Simulation summary

Within harmonic transition-state theory on optB88-vdW//rev-vdW-DF2, the reaction Ir(EtCp)(cod)* → Ir(cyclo[CCH2CH2CHCHCH2CH2CH])(EtCp)* + H* on Ir(211) (cod: 1,5-cyclooctadiene) (remark: the same calculation in rev-vdW-DF2 missed its lab check on barriers; an adsorbate's ring lies on the surface, and has nearly left its metal) is found to have a log10 kf(200 °C) in s⁻¹ of 11.4, a log10 kf(300 °C) in s⁻¹ of 11.8, a log10 kf(400 °C) in s⁻¹ of 12.1 and a log10 of the reverse rate constant in s⁻¹ at 300 °C, per site at unit coverages of -2.5.
the reaction SiH4* + Br* → SiH3* + HBr* on Si-terminated Mo3Si(110) precovered with 7.4 Br per nm² (1.35 nm² cell) was studied in harmonic transition-state theory on RPBE//rev-vdW-DF2 (remark: the barrier may be too high, as the path starts above the reactants' lowest state; the layer rearranges into a higher form than its reference, and a lower one may exist; only an estimate, as no saddle converged), where its log10(kf/s⁻¹) at 200 °C, per site at unit coverages equals -32.4, its log10(kf/s⁻¹) at 300 °C, per site at unit coverages equals -24.9 and its log10(kf/s⁻¹) at 400 °C, per site at unit coverages equals -19.6.
Within harmonic transition-state theory on optB88-vdW//rev-vdW-DF2, the surface reaction Ni(CH2CHCH2)2(ads) → Ni(CH2CHCH2)(CH2CHCH)(ads) + H(ads) on Ni/Si-terminated NiSi(111) initially covered with CH2CHCH2 at 1.7 per nm² (1.16 nm² cell) (remark: the same calculation in rev-vdW-DF2 missed its lab check on clean surfaces' barriers; the layer rearranges into a higher form than its reference, and a lower one may exist; may be too fast, as any rise to the separated fragments isn't counted) is found to have a log10 kf(200 °C) in s⁻¹ of 6.1, a log10 kf(300 °C) in s⁻¹ of 7.4, a log10 kf(400 °C) in s⁻¹ of 8.4 and a log10 of the reactive uptake coefficient at 300 °C, excluding site blocking by the layer of 0.0.
Within harmonic transition-state theory on optB88-vdW//rev-vdW-DF2, the reaction CoCp(CO)2* + O* → Co(CO)2* + cyclo[CH(O)CHCHCHCH]* on Co(0001) (remark: the same calculation in rev-vdW-DF2 missed its lab check on barriers; the path may rise further; a lower path, on which other bonds change too, may exist; only an estimate, as no saddle converged) is found to have a log10(kf/s⁻¹) at 200 °C, per site at unit coverages of -17.7, a log10(kf/s⁻¹) at 300 °C, per site at unit coverages of -12.5, a log10(kf/s⁻¹) at 400 °C, per site at unit coverages of -8.8 and a log10 of the reverse rate constant in s⁻¹ at 300 °C, per site at unit coverages of -3.1.
Within harmonic transition-state theory on rev-vdW-DF2, the reaction MoCl4* → MoCl3* + Cl* on Mo(321) precovered with 5.4 Si per nm² (1.11 nm² cell) (remark: this method missed its lab check on clean surfaces' barriers; it may split as it lands; may be too fast, as any rise to the separated fragments isn't counted) is found to have a log10 kf(200 °C) in s⁻¹ of 12.2, a log10 kf(300 °C) in s⁻¹ of 12.3 and a log10 kf(400 °C) in s⁻¹ of 12.4.
Within harmonic transition-state theory on optB88-vdW//rev-vdW-DF2, the reaction SiH3N(CH3)2* → N(CH3)2* + SiH3* on Si-terminated TaSi2(10-12) precovered with 3.9 N(CH3)2 per nm² (1.53 nm² cell) (remark: the same calculation in rev-vdW-DF2 missed its lab check on clean surfaces' barriers; an adsorbed state may be short-lived; it may split as it lands; the barrier may be far too high, as the path may not begin at the reactant's lowest pose; the layer rearranges into a higher form than its reference, and a lower one may exist; a lower path, on which other bonds change too, may exist; may be too fast, as any rise to the separated fragments isn't counted) is found to have a log10 kf(200 °C) in s⁻¹ of -3.5, a log10 kf(300 °C) in s⁻¹ of -1.2 and a log10 kf(400 °C) in s⁻¹ of 0.4.
the reaction Co(acac)3* → Co(CH3C(O)CHC(CH2)O)(acac)2* + H* on Co/Si-terminated CoSi(100) precovered with 14.1 Si per nm² (1.56 nm² cell, acac: acetylacetonate) was studied in harmonic transition-state theory on r²SCAN+rVV10//rev-vdW-DF2 (remark: the same calculation in rev-vdW-DF2 missed its lab check on clean surfaces' barriers; the surface itself rearranges; the energy of spin polarization is rev-vdW-DF2's; the slab's lower magnetic state isn't used; may be too fast, as any rise to the separated fragments isn't counted), where its log10 kf(200 °C) in s⁻¹ equals 3.7, its log10 kf(300 °C) in s⁻¹ equals 5.5, its log10 kf(400 °C) in s⁻¹ equals 6.8 and its log10 of the reactive sticking probability at 300 °C equals -8.3.
Within harmonic transition-state theory on RPBE//rev-vdW-DF2, Ni(CH2CHCH2)2* scission to Ni(CH2CHCH2)(CH2CCH2)* + H* over Ni-terminated δ-phase Ni2Si (100) (lattice axes b < a < c) carrying 8.6 preadsorbed SiCl per nm² (1.05 nm² cell) (remark: the layer has a lower arrangement that the search missed; the surface itself rearranges; the layer rearranges into a higher form than its reference, and a lower one may exist; the barrier may be too low, as DFT didn't follow the whole path; the reactant is unbound in this method, so this means little) is found to have a log10 kf(200 °C) in s⁻¹ of -54.3, a log10 kf(300 °C) in s⁻¹ of -43.0 and a log10 kf(400 °C) in s⁻¹ of -35.0.
reaction of adsorbed Ni(tmeda)Cl2 with adsorbed AlH(CH3)2 to give adsorbed Ni(tmeda)Cl and adsorbed AlH(CH3)2Cl on Al-terminated Ni2Al3(10-11) (tmeda: tetramethylethylenediamine) was studied in harmonic transition-state theory on optB88-vdW//rev-vdW-DF2 (remark: the same calculation in rev-vdW-DF2 missed its lab check on barriers; a lower path, on which other bonds change too, may exist; a much lower path may exist), where its log10(kf/s⁻¹) at 200 °C, per site at unit coverages equals -0.9, its log10(kf/s⁻¹) at 300 °C, per site at unit coverages equals 1.5, its log10(kf/s⁻¹) at 400 °C, per site at unit coverages equals 3.2 and its log10 of the reverse rate constant in s⁻¹ at 300 °C, per site at unit coverages equals -2.2.
the dissociation of adsorbed SiHF2 into adsorbed SiHF and adsorbed F on the Si-terminated (021) surface of ZrSi2 (c < a < b setting) was studied in harmonic transition-state theory on rev-vdW-DF2 (remark: this method missed its lab check on barriers), where its log10 kf(200 °C) in s⁻¹ equals 2.4, its log10 kf(300 °C) in s⁻¹ equals 4.2, its log10 kf(400 °C) in s⁻¹ equals 5.4 and its log10 of the reverse rate constant in s⁻¹ at 300 °C, per site at unit coverages equals 3.9.
Within harmonic transition-state theory on rev-vdW-DF2, the reaction Ru(Me-amd)2(CO)2* → Ru(CH3NC(CH3)NCH2)(Me-amd)(CO)2* + H* on Ru(10-15) precovered with 11.8 H per nm² (1.69 nm² cell, Me-amd: N,N'-dimethylacetamidinate) (remark: this method missed its lab check on clean surfaces' barriers; an adsorbed state may be short-lived; may be too fast, as any rise to the separated fragments isn't counted) is found to have a log10 kf(200 °C) in s⁻¹ of 5.0, a log10 kf(300 °C) in s⁻¹ of 6.5 and a log10 kf(400 °C) in s⁻¹ of 7.6.
Within harmonic transition-state theory on RPBE//rev-vdW-DF2, EtCp loss from adsorbed Al(N(CH3)2)(EtCp) to give Al(N(CH3)2)* + EtCp* on Al/Co-terminated CoAl(110) (remark: an adsorbate's ring lies on the surface, and has nearly left its metal; the program warned about an electronic state) is found to have a log10 kf(200 °C) in s⁻¹ of 12.5, a log10 kf(300 °C) in s⁻¹ of 12.8 and a log10 kf(400 °C) in s⁻¹ of 13.0.
the reaction Al(N(CH3)2)(hfac)* → Al(hfac)* + N(CH3)2* on Al/Cu-terminated θ-CuAl2(101) (hfac: hexafluoroacetylacetonate) was studied in harmonic transition-state theory on r²SCAN+rVV10//rev-vdW-DF2 (remark: the same calculation in rev-vdW-DF2 missed its lab check on barriers), where its log10 kf(200 °C) in s⁻¹ equals 2.4, its log10 kf(300 °C) in s⁻¹ equals 4.4, its log10 kf(400 °C) in s⁻¹ equals 5.8 and its log10 of the reverse rate constant in s⁻¹ at 300 °C, per site at unit coverages equals 8.6.
Within harmonic transition-state theory on optB88-vdW//rev-vdW-DF2, CHCCHCCHC* dissociation into CHCCHCCH* and C* on Rh(100) (remark: the same calculation in rev-vdW-DF2 missed its lab check on barriers; the barrier may be too low, as DFT didn't follow the whole path) is found to have a log10 kf(200 °C) in s⁻¹ of 2.5, a log10 kf(300 °C) in s⁻¹ of 4.4, a log10 kf(400 °C) in s⁻¹ of 5.7 and a log10 of the reverse rate constant in s⁻¹ at 300 °C, per site at unit coverages of 1.9.
Within harmonic transition-state theory on RPBE//rev-vdW-DF2, Co(CH2CHCH2)(CO)3(ads) → Co(CO)3(ads) + CH2CHCH2(ads) on mixed-terminated (Co/Si) CoSi2(110) (remark: an adsorbed state has a lower form, perhaps behind a barrier; the path may rise further; only an estimate, as no saddle converged; further bonds break past the saddle; the reactant is unbound in this method, so this means little) is found to have a log10 kf(200 °C) in s⁻¹ of 12.2, a log10 kf(300 °C) in s⁻¹ of 12.2 and a log10 kf(400 °C) in s⁻¹ of 12.2.
Within harmonic transition-state theory on r²SCAN+rVV10//rev-vdW-DF2, the formation of Al* and H* from AlH* on a NiAl(100) slab with Al termination (remark: the same calculation in rev-vdW-DF2 missed its lab check on barriers) is found to have a log10 kf(200 °C) in s⁻¹ of 8.2, a log10 kf(300 °C) in s⁻¹ of 9.1, a log10 kf(400 °C) in s⁻¹ of 9.7 and a log10 of the reverse rate constant in s⁻¹ at 300 °C, per site at unit coverages of 6.3.
Within harmonic transition-state theory on r²SCAN+rVV10//rev-vdW-DF2, the reaction SiH3Cl* → SiH2Cl* + H* on Si-terminated tetragonal MoSi2(112) precovered with 5.6 I per nm² (1.24 nm² cell) (remark: the same calculation in rev-vdW-DF2 missed its lab check on clean surfaces' barriers; the surface itself rearranges; the layer rearranges into a higher form than its reference, and a lower one may exist; the search may have missed a lower arrangement of the layer) is found to have a log10 kf(200 °C) in s⁻¹ of -0.4, a log10 kf(300 °C) in s⁻¹ of 1.7, a log10 kf(400 °C) in s⁻¹ of 3.1 and a log10 of the reactive uptake coefficient at 300 °C, excluding site blocking by the layer of -11.5.
Within harmonic transition-state theory on RPBE//rev-vdW-DF2, the elementary step cyclo-CH(O)CHCHCHCH* → (Cp)* + O* over Cu(111) is found to have a log10 kf(200 °C) in s⁻¹ of 9.9, a log10 kf(300 °C) in s⁻¹ of 10.5, a log10 kf(400 °C) in s⁻¹ of 11.0 and a log10 of the reverse rate constant in s⁻¹ at 300 °C, per site at unit coverages of 4.5.
Within harmonic transition-state theory on optB88-vdW//rev-vdW-DF2, the reaction H2* → 2 H* on Al-terminated Al3Ti(110) precovered with 3.6 N(CH3)2 per nm² (1.4 nm² cell) (remark: the same calculation in rev-vdW-DF2 missed its lab check on clean surfaces' barriers; DFT didn't follow the whole path) is found to have a log10 kf(200 °C) in s⁻¹ of 5.1, a log10 kf(300 °C) in s⁻¹ of 6.1, a log10 kf(400 °C) in s⁻¹ of 6.8, a log10 of the reverse rate constant in s⁻¹ at 300 °C, per site at unit coverages of 2.5 and a log10 of the reactive uptake coefficient at 300 °C, excluding site blocking by the layer of -5.6.
Within harmonic transition-state theory on rev-vdW-DF2, the Langmuir–Hinshelwood reaction of Ta(NH2)I3* with H* yielding Ta(NH2)I2* and HI* on N-terminated epsilon-TaN(10-11) (remark: this method missed its lab check on barriers; the path's real top is probably higher; only an estimate, as no saddle converged) is found to have a log10(kf/s⁻¹) at 200 °C, per site at unit coverages of -9.4, a log10(kf/s⁻¹) at 300 °C, per site at unit coverages of -5.5, a log10(kf/s⁻¹) at 400 °C, per site at unit coverages of -2.7 and a log10 of the reverse rate constant in s⁻¹ at 300 °C, per site at unit coverages of 11.1.
Within harmonic transition-state theory on rev-vdW-DF2, cleavage of SiH3Cl* into SiH3* and Cl* on CsCl-structured RuSi(110) with Ru/Si termination and 13.4 preadsorbed O per nm² (0.97 nm² cell) (remark: this method missed its lab check on clean surfaces' barriers; the surface itself rearranges; the layer rearranges into a lower form than its reference; it may split as it lands; the layer has a lower arrangement that the search missed; the barrier may be too high, as the path starts above the reactants' lowest state; counts from the reactant's rearranged layer; the top may be too high, as its layer is in a higher form than the reactant's; may include a further rebuilding of the surface) is found to have a log10 kf(200 °C) in s⁻¹ of -15.7, a log10 kf(300 °C) in s⁻¹ of -11.0 and a log10 kf(400 °C) in s⁻¹ of -7.7.
the dissociation of adsorbed SiH3OCH3 to adsorbed CH3O and SiH3 on Si-terminated HfSi(210) (lattice constants b < c < a) was studied in harmonic transition-state theory on rev-vdW-DF2 (remark: this method missed its lab check on barriers), where its log10 kf(200 °C) in s⁻¹ equals 10.3, its log10 kf(300 °C) in s⁻¹ equals 10.7, its log10 kf(400 °C) in s⁻¹ equals 11.0, its log10 of the reverse rate constant in s⁻¹ at 300 °C, per site at unit coverages equals 8.1 and its log10 of the reactive sticking probability at 300 °C equals 0.0.
CH3NH* → CH3N* + H* on Al/Cu-terminated η2-CuAl(001) (axes b < c < a) was studied in harmonic transition-state theory on optB88-vdW//rev-vdW-DF2 (remark: the same calculation in rev-vdW-DF2 missed its lab check on barriers), where its log10 kf(200 °C) in s⁻¹ equals 0.1, its log10 kf(300 °C) in s⁻¹ equals 2.5, its log10 kf(400 °C) in s⁻¹ equals 4.2 and its log10 of the reverse rate constant in s⁻¹ at 300 °C, per site at unit coverages equals 5.4.
Within harmonic transition-state theory on RPBE//rev-vdW-DF2, WO2Cl2* dissociation into WO2Cl* and Cl* on the Si-terminated (112) surface of tetragonal WSi2 with 5.6 preadsorbed I atoms per nm² (1.24 nm² cell) (remark: the surface itself rearranges; the layer rearranges into a lower form than its reference; an adsorbed state may be short-lived; the saddle has no imaginary mode on a rigid slab; counts from the reactant's rearranged layer; the top may be too high, as its layer is in a higher form than the reactant's; may include a further rebuilding of the surface; may be too fast, as any rise to the separated fragments isn't counted; the reactant is unbound in this method, so this means little) is found to have a log10 kf(200 °C) in s⁻¹ of 6.9, a log10 kf(300 °C) in s⁻¹ of 7.9 and a log10 kf(400 °C) in s⁻¹ of 8.6.